{"formula": "gas-phase reaction LaCp2(SiH3) → LaCp2 + SiH3", "xc": "ωB97M-V//PBE0-D3(BJ)", "remark": "not checked against measurements", "Gibbs energy change on reaction at 700 K and 1 bar [kJ/mol]": 149}
{"formula": "gas-phase reaction AlMeCl2(NH3) → AlMeCl2 + NH3", "xc": "ωB97M-V//PBE0-D3(BJ)", "remark": "this method missed its lab check", "Gibbs energy change on reaction at 700 K and 1 bar [kJ/mol]": 29}
{"formula": "gas-phase reaction Pd(C5Me5)2 → Pd(C5Me5) + C5Me5", "xc": "ωB97M-V//PBE0-D3(BJ)", "remark": "not checked against measurements; a ground state's spin is unsure", "Gibbs energy change on reaction at 700 K and 1 bar [kJ/mol]": 91}